S at the Σ5 (210)[001] symmetric tilt grain boundary in bcc W, 1.11 solute atoms per nm² by r2SCAN meta-GGA (remark: this method missed its lab check) -> segregation energy at the most stable site, relative to the most stable site in bulk W (negative = bound) -3.61 eV